DFT results

According to scalar-relativistic r²SCAN, an isolated pair of neutral B and Cd atoms (lowest electronic state found) has an energy gap between the two lowest electronic configurations found at 2.2 Å of 0.88 eV.
At the scalar-relativistic r²SCAN level, the isolated neutral Cr–Hf diatomic system (lowest electronic state found) shows an energy gap between the two lowest electronic configurations found at 0.3 Å of 0.48 eV, an energy gap between the two lowest electronic configurations found at 0.35 Å of 0.16 eV, an energy gap between the two lowest electronic configurations found at 0.4 Å of 0.54 eV, an energy gap between the two lowest electronic configurations found at 1.3 Å of 0.80 eV, an energy gap between the two lowest electronic configurations found at 1.4 Å of 0.03 eV and an energy gap between the two lowest electronic configurations found at 1.5 Å of 0.43 eV.
According to scalar-relativistic r²SCAN, the isolated neutral Cr–W diatomic system (lowest electronic state found) has an energy gap between the two lowest electronic configurations found at 0.7 Å of 0.12 eV, an energy gap between the two lowest electronic configurations found at 0.8 Å of 0.98 eV, an energy gap between the two lowest electronic configurations found at 1.1 Å of 0.96 eV, an energy gap between the two lowest electronic configurations found at 1.2 Å of 0.88 eV and an energy gap between the two lowest electronic configurations found at 1.3 Å of 0.90 eV.
At the scalar-relativistic r²SCAN level, a free pair of neutral hafnium atoms (lowest electronic state found) shows an energy gap between the two lowest electronic configurations found at 1.2 Å of 0.71 eV, an energy gap between the two lowest electronic configurations found at 1.3 Å of 0.09 eV, an energy gap between the two lowest electronic configurations found at 1.4 Å of 0.22 eV, an energy gap between the two lowest electronic configurations found at 1.5 Å of 0.44 eV, an energy gap between the two lowest electronic configurations found at 1.6 Å of 0.43 eV and an energy gap between the two lowest electronic configurations found at 1.8 Å of 0.16 eV.